Simulation summary

We ran r²SCAN on Rh (No. 225) (relaxed [111] tensile loading at a fixed hydrostatic pressure of 4 GPa, with the pressurized crystal as the stress and strain reference) (remark: run without spin, though a magnetic state lies lower at the highest stress) and found that its distance between the Rh-Rh neighbours that the load stretches most (at 0% tensile strain) is 2.675 Å, its distance between the Rh-Rh neighbours that the load stretches most (at 1% tensile strain) is 2.691 Å, its distance between the Rh-Rh neighbours that the load stretches most (at 2.5% tensile strain) is 2.715 Å, its distance between the Rh-Rh neighbours that the load stretches most (at 5% tensile strain) is 2.757 Å and its distance between the Rh-Rh neighbours that the load stretches most (at 7.5% tensile strain) is 2.799 Å.